formula, space group, functional, result
CaOsSi3, I4mm, "PBEsol, quasi-harmonic to first order", mean linear thermal expansion at 300 K by PBEsol 10.0 10⁻⁶/K; mean linear thermal expansion from 300 to 1000 K by PBEsol 11.0 10⁻⁶/K; mean Grüneisen parameter at 300 K by PBEsol 1.50; thermal pressure coefficient at 300 K by PBEsol 3.27 MPa/K
KVWO₆, Cc, HSE06, theoretical least direct gap 3.86 eV
Li₆BaZn₂, P3̄m1, r2SCAN, energy of formation -0.04 eV per atom
KAsS₂, C2/c, r2SCAN+rVV10, volume 27.5 Å³ per atom